| Formula | System | Theory | Remark | Nuclear quadrupole coupling constant C_Q of ¹⁷O [MHz] | ηQ |
|---|---|---|---|---|---|
| amorphous gallium zinc oxide with an atomic Ga:Zn ratio of 5:1 | O atom (bonded to 2 Ga and 1 Zn; 3.70 Å from the defect) at an O vacancy with one H 3.9 Å away (charge -1; as H on metal; the missing O was bonded to 2 Ga and 2 Zn; the metals nearest to the vacant site are Ga at 1.4 Å, Ga at 1.7 Å, Ga at 2.1 Å, Ga at 3.0 Å and Ga at 3.6 Å) | r²SCAN | such values missed their lab check; a learned potential made the glass; metals trap two of the electrons | 5.80 | 0.48 |